Task: estimate the PBEsol result for θ-Al2O3 (biaxially strained by +1.6% in the (001) plane, cell otherwise fixed).
Answer: mean electron mass 0.36 electron masses